Calculated properties

Within DFT-r2SCAN, YSc2AlN4 (C2/m) (+2% biaxial strain in the (010) plane, other dimensions held) is found to have a direction-averaged hole mass m_h (harmonic mean) of 0.420 m_0, an energy difference ΔE with respect to the unstrained lattice of 12.94 meV/atom and a mean in-plane stress σ_∥ (positive = tensile) of 8.902 GPa.